Simulation summary

Task: estimate the r²SCAN result for Nb₈Ga (space group Fmmm, No. 69).
Answer: colour CIELAB (L*) 83, colour CIELAB (a*) 2, colour CIELAB (b*) 7 and colour CIELAB (C*) 8

Task: estimate the r²SCAN+rVV10 shifted to the HSE06 gap result for C₁₅H₁₀BrFO₂S (space group P1̄, No. 2).
Answer: refractive index at 589 nm (at 25° from b) 1.63, refractive index at 589 nm (at 42° from a) 1.96 and refractive index at 589 nm (at 26° from c) 2.29

Task: estimate the r²SCAN result for YMgIn (space group P6̄2m, No. 189).
Answer: elastic constant (C11) 107 GPa, elastic constant (C12) 26.4 GPa, elastic constant (C13) 37.8 GPa, elastic constant (C33) 107 GPa and elastic constant (C44) 57.0 GPa

Q: What does HSE give for Rb₃Y₃TiSe₈ (space group R3̄m, No. 166)?
A: The calculated least direct gap is 1.77 eV, the calculated band gap with spin-orbit coupling is 1.62 eV and the calculated least direct gap with spin-orbit coupling is 1.62 eV.

Task: estimate the r²SCAN+rVV10 result for RbIn₅I₆ (space group C2/m, No. 12).
Answer: calculated band gap 1.74 eV

Q: What does r²SCAN give for ScHf₄N₅ (space group I4/m, No. 87)?
A: The resistivity times mean free path along worst axis is 9.03 ×10⁻¹⁶ Ω m².

Task: estimate the HSE result for SrCa₂Sn₃Te₆ (space group C2/m, No. 12).
Answer: calculated least direct gap 1.56 eV, calculated band gap with spin-orbit coupling 1.37 eV and calculated least direct gap with spin-orbit coupling 1.37 eV

Task: estimate the r²SCAN result for Sr₂RuGaN (space group P4/mmm, No. 123).
Answer: states at the Fermi level per eV per atom of its element (Sr 4d) 0.25, states at the Fermi level per eV per atom of its element (Ru 4d) 0.53, states at the Fermi level per eV per atom of its element (Ga 4s) 0.026, states at the Fermi level per eV per atom of its element (Ga 4p) 0.67 and states at the Fermi level per eV per atom of its element (N 2p) 0.13

Task: estimate the r²SCAN result for Fe7Ga (space group I4/mmm).
Answer: mean Bader charge (Fe) 0.01 e and mean Bader charge (Ga) -0.09 e

Q: What does HSE give for RbAuPSe₂S (space group C2/m, No. 12)?
A: The calculated least direct gap is 2.04 eV, the calculated band gap with spin-orbit coupling is 1.90 eV and the calculated least direct gap with spin-orbit coupling is 2.01 eV.

Task: estimate the r²SCAN result for Y₄NiPd₃ (space group Pmm2, No. 25).
Answer: permittivity at 633 nm (ε1) -1.8 and permittivity at 633 nm (ε2) 16

Task: estimate the r²SCAN shifted to the HSE06 gap result for RaMg(CO3)2 (space group R-3m).
Answer: onset of direct absorption at 1 per μm 7.50 eV, calculated onset above band gap 1.36 eV, onset of direct absorption at 10 per μm 8.06 eV, direct absorption at 589 nm 0.00 per μm and efficiency of an ideal solar cell 0.5 μm thick by direct absorption 0.0 %